compound  theory  remark  ETS − EIS, with the adsorbed reactant as initial state [eV]
dissociation of adsorbed CH3C(CH)CC(CH2)CH3 into adsorbed CH3C(CH)CC(CH)CH3 and H on Ru(10-11)  rev-vdW-DF2  this method missed its lab check  0.43
the reaction MoOF3* → MoF3* + O* on Mo(110)  optB88-vdW//rev-vdW-DF2  the same calculation in rev-vdW-DF2 missed its lab check; the saddle has no imaginary mode on a rigid slab; an earlier saddle may be higher  0.37